First-principles data

- 4H-SiC in P63mc, beryllium incorporated on the carbon sublattice, 4H polytype, charge +1, spin 3/2, on the quasi-cubic site of C, about C3v symmetry, nucleus: Be with 4 Si at 2.10 to 2.11 Å, part of the defect and with the most spin: r2SCAN on HSE06 geometries (remark: this charge is never the stable one) isotropic ⁹Be hyperfine coupling a -6.77 MHz, axial ⁹Be hyperfine coupling b (A∥ = a + 2b) -0.08 MHz, quadrupole coupling eQVzz/h of ⁹Be 0.03 MHz, net spin on the atom (in its Voronoi cell) 0.958 electrons